Simulation summary

Formula & Case & Theory & Remark & Result \\
\hline
amorphous SiO₂ surface bearing 4.1 OH groups per nm² & reaction OH* + HexSH → C6H13S* + H2O (HexSH = hexanethiol), 1.45 nm² surface unit cell, gas-phase pressure of 10 Pa & transition-state theory on ωB97M-V//r2SCAN+rVV10 & r2SCAN+rVV10 missed its lab check on sticking probabilities; one patch of a glass that a learned potential made; the slab has a lower form & Arrhenius parameter E_a for the rate constant from the adsorbed state at 250 °C 1.65 eV; log10 k_fwd (k_fwd in s⁻¹, adsorbed reactant) at 250 °C -3.6; decadic logarithm of the reverse reaction rate constant, k in s⁻¹, at 250 °C 4.7; log10 of the reactive sticking probability at 250 °C -12.5 \\
bare Ru(0001) & reaction HfCp(NMe2)3 → C11H22HfN3* + H* (by C-H scission; HfCp(NMe2)3 = (cyclopentadienyl)tris(dimethylamido)hafnium) at a full inhibitor layer of trimethylamine (bound by NMe3 → C3H8N* + ½ H2; 3.2 per nm²), less one molecule per cell,, 1.57 nm² cell, gas at 10 Pa & transition-state theory on optB88-vdW//r2SCAN+rVV10 & not checked against measurements; with estimated vibrations & Arrhenius parameter E_a for the rate constant from the adsorbed state at 250 °C 0.44 eV; log10 k_fwd (k_fwd in s⁻¹, adsorbed reactant) at 250 °C 4.1; decadic logarithm of the reverse reaction rate constant, k in s⁻¹, at 250 °C 7.6; log10 of the reactive sticking probability at 250 °C -4.7 \\
amorphous Al₂O₃ surface bearing 7.2 OH groups per nm² & reaction [C6H6N]* + MoOF4 → F* + [C6H6N]MoOF3 at a full inhibitor layer of aniline (bound by aniline + OH* → C6H6N* + H2O; 4.5 per nm²), 1.11 nm² surface unit cell, gas-phase pressure of 10 Pa & transition-state theory on optB88-vdW//r2SCAN+rVV10 & not checked against measurements; from a constrained structure, not a true saddle; one patch of a glass that a learned potential made; the slab has a lower form; the top may be a constrained point on the way into the layer; with estimated vibrations & Arrhenius parameter E_a for the rate constant from the adsorbed state at 400 °C 0.92 eV; log10 k_fwd (k_fwd in s⁻¹, adsorbed reactant) at 400 °C 5.3; log10 of the reactive sticking probability at 400 °C -7.7 \\
amorphous HfO₂ surface bearing 6.7 OH groups per nm² & reaction OH* + BuNH2 → C4H10N* + H2O (BuNH2 = butylamine), 1.19 nm² surface unit cell, gas-phase pressure of 10 Pa & transition-state theory on rev-vdW-DF2//r2SCAN+rVV10 & this method missed its lab check on sticking probabilities; one patch of a glass that a learned potential made & Arrhenius parameter E_a for the rate constant from the adsorbed state at 250 °C 1.10 eV; log10 k_fwd (k_fwd in s⁻¹, adsorbed reactant) at 250 °C 2.2; decadic logarithm of the reverse reaction rate constant, k in s⁻¹, at 250 °C 11.2; log10 of the reactive sticking probability at 250 °C -6.5 \\
pristine Mo(110) & reaction C6H17N2Si* + H2O → SiMe2(NMe2)2 + OH* at a full inhibitor layer of bis(dimethylamino)dimethylsilane (bound by SiMe2(NMe2)2 → SiC6H17N2* + ½ H2; 2.0 per nm²), 1.54 nm² surface unit cell, gas-phase pressure of 10 Pa & transition-state theory on r2SCAN+rVV10 & this method missed its lab check on layers' densities and losses; includes a rearrangement of the surface & Arrhenius parameter E_a for the rate constant from the adsorbed state at 250 °C 0.56 eV; log₁₀ of the Arrhenius prefactor for the surface reaction starting from the adsorbed state, in s⁻¹, at 250 °C 13.2; log10 k_fwd (k_fwd in s⁻¹, adsorbed reactant) at 250 °C 7.8 \\
pristine W(110) & reaction WCl5 → WCl4* + Cl* at a full inhibitor layer of acetylacetone (enol) (bound by Hacac → C5H7O2* + ½ H2; 2.7 per nm²), less one molecule per cell,, 1.48 nm² surface unit cell, gas-phase pressure of 10 Pa & transition-state theory on rev-vdW-DF2//r2SCAN+rVV10 & not checked against measurements; with estimated vibrations & Arrhenius parameter E_a for the rate constant from the adsorbed state at 400 °C 0.31 eV; log10 k_fwd (k_fwd in s⁻¹, adsorbed reactant) at 400 °C 10.9; decadic logarithm of the reverse reaction rate constant, k in s⁻¹, at 400 °C 12.7; log10 of the gross forward rate per site in s⁻¹ at 400 °C, not corrected for the reverse reaction 4.0 \\
amorphous Ta2O5 with 4.7 OH per nm² & reaction O-H* + HfCl4 → O-HfCl3* + HCl at a full inhibitor layer of aniline (bound by aniline + OH* → C6H6N* + H2O; 3.9 per nm²), less one molecule per cell,, 1.27 nm² cell, gas at 10 Pa & transition-state theory on rev-vdW-DF2//r2SCAN+rVV10 & not checked against measurements; one patch of a glass that a learned potential made; the slab has a lower form; with estimated vibrations & Arrhenius parameter E_a for the rate constant from the adsorbed state at 250 °C 0.79 eV; log10 k_fwd (k_fwd in s⁻¹, adsorbed reactant) at 250 °C 5.5; decadic logarithm of the reverse reaction rate constant, k in s⁻¹, at 250 °C 8.6; log10 of the reactive sticking probability at 250 °C -4.1 \\
bare TiN(100) slab & reaction MoCl5 → MoCl4* + Cl* at a full inhibitor layer of trichloro(propyl)silane (bound by Si(nPr)Cl3 → SiC3H7Cl2* + Cl*; 1.7 per nm²), less one molecule per cell,, 1.78 nm² surface unit cell, gas-phase pressure of 10 Pa & transition-state theory on rev-vdW-DF2//r2SCAN+rVV10 & not checked against measurements; an unconfirmed saddle; its electronic state is in doubt; with estimated vibrations & Arrhenius parameter E_a for the rate constant from the adsorbed state at 400 °C 0.98 eV; log10 k_fwd (k_fwd in s⁻¹, adsorbed reactant) at 400 °C 5.8; decadic logarithm of the reverse reaction rate constant, k in s⁻¹, at 400 °C 6.0; log10 of the gross forward rate per site in s⁻¹ at 400 °C, not corrected for the reverse reaction 4.1 \\
pristine Cu(111) & reaction [C6H6N]* + HfCpCl3 → Cl* + [C6H6N]Hf(C5H5)Cl2 (HfCpCl3 = trichloro(cyclopentadienyl)hafnium) at a full inhibitor layer of aniline (bound by aniline → C6H6N* + ½ H2; 5.4 per nm²), 1.48 nm² surface unit cell, gas-phase pressure of 10 Pa & transition-state theory on r2SCAN+rVV10 & not checked against measurements; a surface atom is drawn up, over an unknown barrier; an inhibitor lifts off the surface, over an unknown barrier; from a constrained structure, not a true saddle; includes a rearrangement of the surface; the top may be a constrained point on the way into the layer; the true top may be higher; with estimated vibrations & Arrhenius parameter E_a for the rate constant from the adsorbed state at 250 °C 2.03 eV; log₁₀ of the Arrhenius prefactor for the surface reaction starting from the adsorbed state, in s⁻¹, at 250 °C 12.7; log10 k_fwd (k_fwd in s⁻¹, adsorbed reactant) at 250 °C -6.8; log10 of the reactive sticking probability at 250 °C -21.2 \\
a-Si₃N₄ surface bearing 4.3 NH₂ groups and 4.3 NH groups per nm² & reaction N-H* + MoO2Cl2 → N-MoO2Cl* + HCl at a full inhibitor layer of pivalic acid (bound by tBuCOOH + NH2* → C5H9O2* + NH3; 3.4 per nm²), less one molecule per cell,, 1.16 nm² surface unit cell, gas-phase pressure of 10 Pa & transition-state theory on r2SCAN+rVV10 & not checked against measurements; its edge-sharing tetrahedra may be unusually reactive; one patch of a glass that a learned potential made; the slab has a lower form; with estimated vibrations & Arrhenius parameter E_a for the rate constant from the adsorbed state at 400 °C 1.40 eV; log₁₀ of the Arrhenius prefactor for the surface reaction starting from the adsorbed state, in s⁻¹, at 400 °C 13.2; log10 k_fwd (k_fwd in s⁻¹, adsorbed reactant) at 400 °C 2.7; decadic logarithm of the reverse reaction rate constant, k in s⁻¹, at 400 °C 11.3; log10 of the reactive sticking probability at 400 °C -8.6 \\
bare Co(0001) & reaction Hf(NMe2)4 → Hf(NMe2)3* + NMe2* (Hf(NMe2)4 = tetrakis(dimethylamido)hafnium) at a full inhibitor layer of butanethiol (bound by BuSH → C4H9S* + ½ H2; 6.1 per nm²), 1.47 nm² cell, gas at 10 Pa & transition-state theory on r2SCAN+rVV10 & not checked against measurements; a structure isn't fully relaxed; a surface atom is drawn up, over an unknown barrier; an inhibitor lifts off the surface, over an unknown barrier; from a constrained structure, not a true saddle; includes a rearrangement of the surface; the inhibitors move aside, over an unknown barrier; with estimated vibrations & Arrhenius parameter E_a for the rate constant from the adsorbed state at 250 °C 4.46 eV; log₁₀ of the Arrhenius prefactor for the surface reaction starting from the adsorbed state, in s⁻¹, at 250 °C 9.9; log10 k_fwd (k_fwd in s⁻¹, adsorbed reactant) at 250 °C -33.1; log10 of the reactive sticking probability at 250 °C -48.3 \\